Calculated properties

formula & space group & case & functional & remark & result \\
\hline
one indium atom adsorbed on a 1T-phase HfS$_2$ monolayer & - & - & r2SCAN+rVV10 & may depend on the cell and k-mesh & closest S separation at the energetically most favourable adsorption site 2.89 Å; h$_{ad}$ at the global-minimum site (zero at the clean surface's outermost atom) 2.00 Å; Bader charge at the lowest-energy site 0.75 e; adatom spin moment magnitude (Hirshfeld) at the preferred adsorption site 0.00 μB \\
bare TiO$_2$ anatase (101) surface & - & intact adsorbed pyrrole, θ = 0.86 nm⁻² & r2SCAN on r2SCAN+rVV10 geometries & - & adsorbate-induced vacuum level shift relative to the adsorbate-free surface -0.36 eV \\
reaction cyclo[CCCHCHCH]* → CCHCHCHC* on Al-terminated D023-ZrAl3(110) & - & - & harmonic transition-state theory on rev-vdW-DF2 & this method missed its lab check on barriers & log10(k$_f$/s⁻¹) at 200 °C 3.2; log10(k$_f$/s⁻¹) at 300 °C 5.0; log10(k$_f$/s⁻¹) at 400 °C 6.3; common logarithm of the rate constant of the back reaction in s⁻¹ at 300 °C 10.0 \\
reaction Rh(acac)(cod)* → Rh(cyclo[CH2CH2CHCHCH2CHCHCH])(acac)* + H* on Rh(211) precovered with 7.9 NH per nm² & - & 1.78 nm² cell, acac: acetylacetonate, cod: 1,5-cyclooctadiene & optB88-vdW//rev-vdW-DF2 & the same calculation in rev-vdW-DF2 missed its lab check on clean surfaces' barriers; the surface itself rearranges; the clean surface was searched harder than the layer; it binds differently on the clean surface & ΔΔE_TS (covered − clean, each vs. gas phase) 2.71 eV \\
adsorbate-free Ni(111) surface & - & ordered monolayer of the thiol C11H22S (R-SH → RS* + ½ H2, R = undec-10-enyl), grafting density 5.5 molecules/nm², 2 per simulation cell & BEEF-vdW on rev-vdW-DF2 geometries & this kind of calculation missed its lab check; such changes were mostly too negative & ΔΦ -1.25 eV \\
reaction SiH2I2* → SiH2I* + I* on Si-terminated CoSi2(111) precovered with 2.7 Me-amd per nm² & - & 1.49 nm² cell, Me-amd: N,N'-dimethylacetamidinate & harmonic transition-state theory on r2SCAN+rVV10//rev-vdW-DF2 & the same calculation in rev-vdW-DF2 missed its lab check on clean surfaces' barriers; the layer has a lower arrangement that the search missed; the barrier may be too low, as DFT didn't follow the whole path & log10(k$_f$/s⁻¹) at 200 °C 10.7; log10(k$_f$/s⁻¹) at 300 °C 10.9; log10(k$_f$/s⁻¹) at 400 °C 11.1; log10(reaction probability per collision from the gas) at 300 °C, site blocking by the layer ignored -0.1 \\
bare Cu(111) & - & C atom (in CH3N; bonded to 3 H and N) of the adsorbed product of the step NMe2* → NMe* + CH3* (earlier: NMe2 is adsorbed alone), coverage 1.14 per nm² & PBEsol ΔSCF on r2SCAN+rVV10 geometries & its lab check passed, but had no case like this; the product may have lower forms & C 1s core-level binding energy relative to E$_F$ (calibrated against one experimental peak) 284.94 eV \\
amorphous indium gallium zinc oxide with an atomic ratio of In:Ga:Zn = 1:4:1 & - & Ga atom (neighbours O at 1.82, 1.86, 1.89 and 1.94 Å; nearest metal In at 3.01 Å; 1.73 Å from the defect) at an O vacancy (charge +2; the missing O was bonded to 3 Ga; nearest metals Ga at 1.7 Å, Ga at 2.3 Å, Ga at 2.3 Å, Ga at 3.4 Å and Ga at 3.6 Å) & HSE06 on r2SCAN geometries & such values missed their lab check; a learned potential made the glass & C_Q (e²qQ/h) of ⁷¹Ga 25.2 MHz; electric-field-gradient (EFG) asymmetry η 0.69 \\
N dangling bond plus added H (two Si back-bonds) near the Si$_3$N$_4$/Al$_{0.25}$Ga$_{0.75}$N polar-face interfaces & - & 1.8 Å into amorphous Si$_3$N$_4$ from interface 2 (N face, (000$\bar{1}$), of Al$_{0.25}$Ga$_{0.75}$N) & DFT-r2SCAN & one site in one model; a lower structure may be missing; not checked against measurements & H dissociation energy to an interstitial site 5.7 Å into a-Si$_3$N$_4$, E$_F$ at the Al$_{0.25}$Ga$_{0.75}$N VBM (positive if bound) 0.63 eV; binding energy of H referenced to interstitial H (5.7 Å into the amorphous Si$_3$N$_4$), Fermi energy at mid-gap of Al$_{0.25}$Ga$_{0.75}$N, positive = bound 1.77 eV \\
ZnO (zinc monoxide) & - & S–vacancy defect pair (SO–VZn), charge -1, spin 1/2, about Cs symmetry, nucleus: S with 3 Zn at 2.30 to 2.31 Å, part of the defect and with the most spin & PBEsol on HSE06 geometries & this charge is never the stable one & ³³S quadrupolar coupling constant C$_Q$ -17.6 MHz; ∫(ρ↑ − ρ↓) dV over the atom's Voronoi cell 0.366 electrons \\
ZrO$_2$(001) (monoclinic, clean surface) & - & ordered monolayer of the phosphonic acid C10H6F17O3P (R-PO(OH)2 → RPO3H* + H*, R = 1H,1H,2H,2H-perfluorodecyl, H* on a surface anion), grafting density 3.73 molecules/nm², 1 per simulation cell & optB88-vdW on rev-vdW-DF2 geometries & not checked against measurements; the surface may rebuild to a lower form & energy change per molecule on reaction of the gas with the uncoated surface (negative if energy is released) -4.61 eV \\
polar orthorhombic (Pca21) Hf0.5Zr0.5O2 with Y on 12.5% of the cation sites and F on 6.25% of the anion sites & - & stress-free, one quasi-random Hf14Zr14Y4O60F4 cell, uniform polarization reversal through the tetragonal structure & DFT-r2SCAN & the same calculation in r2SCAN+rVV10 missed its lab check; the tetragonal structure is distorted; real films switch at far lower fields & intrinsic switching field from the maximum slope of the energy path, forward 12.0 MV/cm; intrinsic coercive field from the maximum slope of the switching path, backward 12.8 MV/cm \\
O interstitial near the amorphous HfO$_2$/amorphous InGa$_3$Zn$_2$O$_8$ interface & - & amorphous HfO$_2$ layer, 0.7 Å away from interface 1, bonded to 2 oxygen when the charge is +2, and to 2 hafnium and 2 zinc when it is -2 & DFT-r2SCAN & one site in one model; one charge is only metastable; the glass itself may hold the carrier; not converged with the cell's size; the same calculation in HSE06 missed its lab check & ε(+2/+1) − E$_{VBM}$, a-InGa$_3$Zn$_2$O$_8$ 0.29 eV \\
Si (elemental silicon) & - & S–Se defect pair (SSi–SeSi), global-minimum configuration found for each charge state & DFT-HSE06 & - & lowest eigenvalue of the elastic dipole tensor in charge state +2, with the Fermi level at the VBM (positive for lattice expansion) -2.2 eV; elastic dipole P$_{mid}$ (intermediate eigenvalue, positive for outward expansion of the crystal), charge +2, E$_F$ = VBM -2.2 eV; maximum eigenvalue of the elastic dipole tensor P$_{ij}$ for q = +2 and E$_F$ = E$_{VBM}$ (positive = expansive) 15.8 eV \\
the second transition state in the aqueous cleavage of the Si-O bond of Si(OSiH3)F2-OSiH3 (a cluster model of SiO2) by HF2⁻ & - & no further explicit waters, etchant at 1 mol/L, associative path; at this point: Si-F forms and H transfer & B3LYP-D4/C-PCM & - & Si–O(leaving group) distance 1.663 Å; magnitude of the imaginary frequency ν‡ 640 1/cm; length of the forming Si–F bond 2.205 Å; ∠(forming bond, bond to LG) 166 ° \\
zinc blende SiGe & - & substitutional Ag on the Si site (AgSi), chemically ordered alloy, total spin moment of 2 μ_B in the -1 charge state and 1 μ_B in the -2 charge state & DFT-r2SCAN & the spin is unsure; such energies were too low in their lab check & vertical photoionization energy for electron emission from charge state -2 0.12 eV; photon energy of vertical emission on hole capture at charge -2, if radiative 0.66 eV \\
the product complex of the gas-phase protolysis MnCp2 + CH3C(O)OH → Mn(CH3C(O)O)Cp + CpH & - & sextet & ωB97X-D3(BJ) & a ground state's spin is unsure & molar entropy at 298 K and 1 bar referenced to the isolated reactants -154.2 J/(mol K) \\
T-phase (P4mm) BaTiO$_3$ (001) layer between two grounded Pt (001) contacts & - & 17 cation planes thick, ending in TiO2, fcc Pt strained to fit the film, abrupt single-domain model, with Nb in place of all the outermost cations at its top interface, polarized toward the top interface, reached by spontaneous reversal from the opposite polarity, planes counted from the interface that the polarization points away from & r2SCAN+rVV10 & not checked against measurements & average cation charge from Bader analysis in cation layer 7 2.28 e; average cation charge from Bader analysis in cation layer 8 1.56 e; average cation charge from Bader analysis in cation layer 9 2.28 e; average cation charge from Bader analysis in cation layer 10 1.56 e; average cation charge from Bader analysis in cation layer 11 2.28 e; average cation charge from Bader analysis in cation layer 12 1.56 e \\
bare θ-TaN(0001), ending in Ta & - & surface Ta atom (bonded to 3 N, and to Cl and Hf of the adsorbate; 0.1 Å above the adsorbate-free surface's top heavy atom) beside reacted HfCl4 (split into Cl2Hf (on Ta) and 2 × Cl (on Ta)), θ = 1.12 nm⁻² & PBEsol ΔSCF on r2SCAN+rVV10 geometries & its lab check passed, but had no case like this; the surface is metastable, as it has a lower form; its calibration, in a metal, may not carry over; other products may be lower & Ta 4f7/2 core-level binding energy relative to E$_F$ (calibrated against one experimental peak) 22.84 eV \\
amorphous indium gallium zinc oxide with an atomic ratio of In:Ga:Zn = 4:2:3 & - & Zn atom (bonded to 4 O; 3.10 Å from the defect) at an O vacancy with one H 3.7 Å away (charge -1; as H on metal; the missing O was bonded to 1 In, 1 Ga and 2 Zn; the metals nearest to the vacant site are Zn at 1.6 Å, In at 2.0 Å, In at 2.2 Å, Zn at 2.3 Å and Ga at 3.0 Å) & DFT-r2SCAN & such values missed their lab check; a learned potential made the glass; it may ionize in a larger cell; metals trap two of the electrons, and in HSE06 such forms are almost never as stable as charge +1 & QCC C_Q for Zn-67 15.5 MHz; electric-field-gradient (EFG) asymmetry η 0.07 \\
hydroxylated α-Al2O3(0001), with 15.3 bridging OH per nm², after adsorbing 2.9 HCl per nm² & - & removal of one surface atom as AlCl3(g), 1.37 nm² cell & HSE06//r2SCAN+rVV10 & not checked against measurements; an upper bound & E$_{rem}$, lowest value among the sites found, any ligands sourced from the surface 3.34 eV \\
alpha-As2Te3 & C2/m & interstitial Co & r2SCAN+rVV10 & a lower state may be missing & unpaired-electron count n$_{unp}$ at a net charge of +3 0.0; unpaired-electron count n$_{unp}$ at a net charge of +1 0.0; unpaired-electron count n$_{unp}$ at a net charge of 0 1; unpaired-electron count n$_{unp}$ at a net charge of -1 0.0 \\
Janus monolayer of SnS-type SnGeSe$_2$ with the GeSe half above and the SnSe half below & - & polar displacement along the cell diagonal, own relaxed lattice & DFT (LDA) & not checked against measurements & ΔE vs. the polar structure 7.84 meV per 4-atom cell \\
magnesium aluminium oxide spinel & Fd$\bar{3}$m & substitutional Au on the Mg site (AuMg), chemical potentials referenced to the elemental phases & rev-vdW-DF2 with HSE06 band edges & not checked against measurements & E$_{form}$ (E$_F$ at midgap) 8.42 eV; defect charge state q (E$_F$ at midgap) -1 e \\